When intermetallic La2AgGa (Fm-3m) is calculated with hybrid DFT (HSE06), the B_0 is 52 GPa.

When rock-salt zirconium carbide (Fm-3m) is calculated with DFT-PBEsol, the B_0 is 237 GPa. Experiment gives ZrC (Fm-3m) a bulk modulus of 220 GPa (single crystal, 298 K).

We ran HISS on Ca2PtNi3 (R-3m) and found that its B_0 is 107 GPa.

When intermetallic Sc4AuAg2Al (R-3m) is calculated with hybrid DFT (HSE06), the B_0 is 91 GPa.